DFT results

We ran r2SCAN on Cu$_2$BaSi$_2$O$_7$ (001) [Pnma, orthorhombic] (2 O termination above BaO$_2$ (out of BaSi$_2$O$_2$), O, 2 Si (out of BaSi$_2$O$_2$) and 2 Cu) and found that its γ$_{surf}$ is 1.1 J/m2.